First-principles data

## Na4LiAgAl2F12 (space group R3), (10-17) surface
r2SCAN results
surface energy: 0.55 J/m2